Pb₂Sn₂S₃Se [P4mm], (110)-oriented surface, t_film = 11.7 Å by LDA → conduction band minimum below the vacuum level 3.51 eV
Pd5Au2Te [I4/mmm], (100) surface, 6.1 Å film by r²SCAN → mean NN distance 2.732 Å, extent of the slab's atomic coordinates along the surface normal 4.255 Å, minimum interatomic distance 2.673 Å
Hf₂FeN₂ [I4/mmm] by r²SCAN → density of electronic states g(E) within roughly 0.4 eV on either side of the Fermi level 0.436 states/eV per atom, DOS spin polarization near EF -36.91 %, max. atomic spin moment ms 1.885 Bohr magnetons
KLaSSe [R3m], (11-20)-oriented surface, t_film = 6.5 Å by HSE → computed direct gap Eg,dir 2.607 eV
anatase (TiO₂), (101)-oriented surface, t_film = 3.5 Å by SevenNet-l3i5+D3(BJ) (machine-learned potential) → surface formation energy 0.65 J/m2 [measured: TiO2 (anatase, I41/amd): mean surface energy 0.7 J/m²]
GaAl₂B₂P₅ [Imm2] by GGA-PBEsol (remark: doubtful) → conduction-band effective mass 0.36 m₀
Hf₂MoRu [P4/mmm], (110)-oriented surface, t_film = 11.4 Å by HSEsol → workfunction 4.33 eV
YHBrI [P6₃mc], 2D sheet, 1 layer thick by LDA (remark: doubtful: it includes the strain energy of another functional's geometry) → heat of formation -1.68 eV per atom
AsSeCl [C2/m], 2D sheet, 3-layer-thick film by rVV10 → ionization potential 6.07 eV
Ca₃FeN₃ [P6₃/m], neutral V(N) center, calculated in a cell of 28 atoms by r²SCAN → density of electronic states g(E) within roughly 0.4 eV on either side of the Fermi level 0.247 states/eV per atom, DOS spin polarization near EF 15.48 %, max. atomic spin moment ms 2.581 Bohr magnetons
Hf2TiS6, neutral S vacancy in a sheet, 36-atom cell by GGA-PBEsol (remark: doubtful) → workfunction 5.27 eV
HgGaSbTe [R3m] by r2SCAN+D3(BJ) → heat of formation -0.18 eV per atom
AgBi₂S₃F [P2₁/m], (010)-oriented surface, t_film = 9.8 Å by r2SCAN+D4 (remark: doubtful: it includes the strain energy of another functional's geometry) → surface formation energy 0.49 J/m2
monoclinic wolframite-type CuWO₄, (010)-oriented surface, t_film = 16.6 Å by HSEsol (remark: not the ground state) → conduction band minimum below the vacuum level 6.51 eV
Mn₂FePd₃Ni₆ [Amm2], neutral V(Ni) center (next to 2 Fe, 2 Mn, 4 Ni and 4 Pd), calculated in a cell of 24 atoms by r2SCAN+rVV10 → density of electronic states g(E) within roughly 0.4 eV on either side of the Fermi level 0.586 states/eV per atom, DOS spin polarization near EF -48.90 %, total spin moment per cell 31.25 Bohr magnetons, max. atomic spin moment ms 3.936 Bohr magnetons
Hg₄S₃Se [Pm] by GGA-PBEsol → V/N 26.2 Å^3/atom